With HSE, we obtain for Au2CdSiS4 (space group I-42m) a calculated bandgap energy of 1.0 eV.

Calculations on Co3 Y4 Zn1 (space group Pmm2) (under biaxial strain of -0.5% in the (010) plane) with PBEsol+DMFT yield a calculated bandgap energy of 0.0 eV.

With HSE06+D3(BJ), we obtain for C3H5P3O8 (space group Cmc21) a calculated bandgap energy of 6.8 eV.

With HSE, we obtain for Cs2SnBrCl3I2 (space group Fmm2) a calculated bandgap energy of 2.4 eV.

Calculations on Se1 Sn2 Te1 (space group Pmn21) (+1.6% strain applied along the [100] axis) with HSE yield a calculated bandgap energy of 0.9 eV.

Calculations on Al3 Co1 Ni2 (space group P4/mmm) with r²SCAN yield a calculated bandgap energy of 0.0 eV.

With HSE, we obtain for La1 Mn1 P2 V1 (space group I-4m2) (lattice fixed to that of SrVMnP2) (remark: doubtful) a calculated bandgap energy of 0.0 eV.

Calculations on Al1 Nb6 Pb1 (space group Pm-3) with HSE yield a calculated bandgap energy of 0.0 eV.

With HISS, we obtain for Co6 Ir1 Ni5 (space group Cmmm) (+3% strain applied along the [001] axis) a calculated bandgap energy of 0.0 eV.

With GGA-PBEsol, we obtain for Al6 Co1 Nb4 Pt1 (space group P-3m1) (under biaxial strain of -1.6% in the (0001) plane) a calculated bandgap energy of 0.0 eV.

With r²SCAN+rVV10+SOC, we obtain for Br1 Cd2 Cl3 O4 Pb4 (space group P1) (under biaxial strain of -0.75% in the (010) plane) a calculated bandgap energy of 2.5 eV.

Calculations on Ba1 In1 O6 Ti2 (space group Cm) (lattice fixed to that of BaTi2AlO6) with r²SCAN (remark: doubtful: the gap is so narrow that the bands may be crossed or inverted) yield a calculated bandgap energy of 0.1 eV.